compound, symmetry, theory, result
rhombohedral ordered In0.5Al0.5P0.5As0.5, No. 160, PBEsol, elastic tensor component C33 131.1 GPa; elastic tensor component C44 30.77 GPa; Poisson's ratio νH in the Hill approximation 0.283; empirically predicted hardness HV 5.309 GPa; polycrystalline longitudinal sound velocity 5.218 km/s; polycrystalline shear wave velocity 2.871 km/s
ZrTiAu, I4mm, PBEsol, elastic tensor component C33 180.8 GPa; elastic tensor component C44 72.83 GPa; direction-averaged ωp 3.403 eV; Drude ħω_p (ab-plane component) 3.409 eV; c-axis unscreened plasma energy 3.390 eV; direction-averaged resistivity scaling figure of merit (ρ0λ) 19.59 10⁻¹⁶ Ω m²